DFT results

We ran DFT (PBEsol) on the Zr_Co defect in cubic Co2FeSi (space group #225) (on 1 of 16 sublattice sites) and found that its substitution energy is 1.39 eV.
When the Ba_La defect in tetragonal Al6IrLa (space group #123) (on 1 of 4 sublattice sites) is calculated with mBEEF (remark: doubtful: it includes the strain energy of another functional's geometry), the substitution energy is 1.19 eV.
We ran r²SCAN+rVV10 on the Mn_Al defect (6-fold site) in δ-Al3Ni2 (on 1 of 18 sublattice sites) and found that its substitution energy is 1.21 eV.
When the Pd_Ge defect in orthorhombic magnesium germanium nitride (space group #33) (on 1 of 8 sublattice sites) is calculated with PET-OMat-S (machine-learned potential), the substitution energy is 5.25 eV.
When the Pt_Al defect in CsCl-type AlIr (on 1 of 16 sublattice sites) is calculated with LAK (remark: doubtful: it includes the strain energy of another functional's geometry), the substitution energy is 3.29 eV.
We ran DFT (PBEsol) on the Cu_Ru defect in tetragonal Nb4RuV (space group #123) (on 1 of 4 sublattice sites) and found that its substitution energy is 1.58 eV.
We ran optPBE-vdW on W substituting for Au in TiAu2 (space group I4/mmm) (1 in 18) (remark: doubtful: it includes the strain energy of another functional's geometry) and found that its substitution energy is 1.45 eV.
When the Zn_Ga defect in CGaMo2 MAX phase (space group #194) (on 1 of 8 sublattice sites) is calculated with DFT (r2SCAN), the substitution energy is 0.33 eV.
When the Hf_Ba defect (4-fold site) in palmierite-type Ba3Nb2O8 (on 1 of 6 sublattice sites) is calculated with vdW-DF (remark: doubtful: it includes the strain energy of another functional's geometry), the substitution energy is 5.02 eV.
When the Te_P defect in trigonal CaP2Zn2 (space group #164) (on 1 of 12 sublattice sites) is calculated with optB88-vdW (remark: doubtful: it includes the strain energy of another functional's geometry), the substitution energy is 1.05 eV.
We ran r²SCAN+SOC on the Na_Ca defect in orthorhombic CaGaSiSr (space group #38) (on 1 of 7 sublattice sites) (remark: doubtful: it includes the strain energy of another functional's geometry) and found that its substitution energy is 1.06 eV.
When Pb substituting for As in beta-As2Te3 (space group R-3m) (1 in 14) is calculated with rVV10, the substitution energy is -0.33 eV.
When Sn substituting for Sb in In3SbTe6 (space group P21/m) (1 in 4) is calculated with PET-OMAD-S+D3(BJ) (machine-learned potential), the substitution energy is -0.34 eV.
When the Lu_V defect in scheelite-type scandium vanadate (on 1 of 8 sublattice sites) is calculated with DFT (PBEsol), the substitution energy is 2.45 eV.
When the Ca_In defect (site 1 of 2) in bixbyite indium oxide (on 1 of 16 sublattice sites) is calculated with SevenNet-l3i5 (machine-learned potential), the substitution energy is -2.11 eV.
We ran BEEF-vdW on Nb substituting for Ta (next to 12 Co, 3 Ta and 1 W) in Ta2WMoCo8 (space group P3m1) (1 in 6) (remark: doubtful: it includes the strain energy of another functional's geometry) and found that its substitution energy is 0.18 eV.
When S substituting for Se in CsHg2InSe4 (space group I222) (1 in 16) is calculated with vdW-DF3-opt2 (remark: doubtful: it includes the strain energy of another functional's geometry), the substitution energy is -0.20 eV.
We ran DFT (r2SCAN) on Cl substituting for S (3-fold site) in HfSnS2Se2 (space group C2) (1 in 8) and found that its substitution energy is -0.85 eV.
We ran DFT (PBEsol) on the S_O defect in rhombohedral InOSc3 (space group #166) (on 1 of 7 sublattice sites) and found that its substitution energy is 3.06 eV.
When the Ba_Nb defect in CuAu-type IrNb (on 1 of 16 sublattice sites) is calculated with DFT (PBEsol), the substitution energy is 4.44 eV.
We ran DFT (r2SCAN) on the Pt_Co defect in trigonal CoCuIrRh (space group #156) (on 1 of 9 sublattice sites) (remark: doubtful: it includes the strain energy of another functional's geometry) and found that its substitution energy is 0.21 eV.
We ran SevenNet-l3i5+D3(BJ) (machine-learned potential) on the In_Zn defect in monoclinic CdRb4Sn2Zn (space group #12) (on 1 of 4 sublattice sites) and found that its substitution energy is -0.29 eV.
We ran N12 on Ge substituting for As in Pd4Cu3As (space group I4/mmm) (1 in 4) (remark: doubtful: it includes the strain energy of another functional's geometry) and found that its substitution energy is -0.68 eV.
When the Ag_Au defect (4-fold site) in orthorhombic Au2BaGaSi (space group #67) (on 1 of 12 sublattice sites) is calculated with BEEF-vdW (remark: doubtful: it includes the strain energy of another functional's geometry), the substitution energy is 0.47 eV.
When the Te_In defect in pyrochlore indium disilicate (on 1 of 8 sublattice sites) is calculated with DFT (PBEsol), the substitution energy is 4.32 eV.
When Ir substituting for Si in Co3Si (space group P63/mmc) (1 in 6) is calculated with PET-OMAD-S (machine-learned potential), the substitution energy is 1.85 eV.
We ran HSE06+D3(BJ) on the Zn_Cd defect (site 3 of 3) in trigonal cadmium iodide (space group #164) (on 1 of 12 sublattice sites) (remark: doubtful: it includes the strain energy of another functional's geometry) and found that its substitution energy is 0.33 eV.
We ran DFT-LDA on the Fe_Cu defect in stannite copper zinc germanium sulfide (on 1 of 10 sublattice sites) (remark: doubtful: it includes the strain energy of another functional's geometry) and found that its substitution energy is 1.00 eV.
We ran DFT (r2SCAN) on Fe substituting for In (site 2 of 3) in In3P2As (space group P-4m2) (1 in 24) and found that its substitution energy is 1.43 eV.
We ran hybrid DFT (HSE06) on Se substituting for Te in HgZnSTe (space group P63mc) (1 in 8) (remark: doubtful: it includes the strain energy of another functional's geometry) and found that its substitution energy is -0.36 eV.
When Nb substituting for Zr in ZrAgCu (space group P-6m2) (1 in 12) is calculated with MACE-MPA-0 (machine-learned potential), the substitution energy is 0.94 eV.
When the O_C defect in tetragonal CMo2Si2Sr (space group #123) (on 1 of 4 sublattice sites) is calculated with DFT (PBEsol), the substitution energy is -2.93 eV.